First-principles data

HSE06 ΔSCF on r2SCAN+rVV10 geometries predicts that a surface O atom (bonded to 2 H and Hf; donating an H bond to O; 0.2 Å above the adsorbate-free surface's top heavy atom) beside intact adsorbed (3-aminopropyl)triethoxysilane on hydroxylated monoclinic HfO2(-111) surface (2.3 terminal OH/nm², 2.3 bridging OH/nm²) (θ = 0.76 nm⁻²) (remark: its lab check passed, but had no case like this; partly dissociated, with a bond stretched by over 18%; a bond of the surface opens) has a core-level O 1s binding energy (from the vacuum level of the adsorbate-free surface, calibrated to one measured line) of 539.00 eV and a core-level O 1s binding-energy shift (relative to the substrate's own line) of 3.80 eV.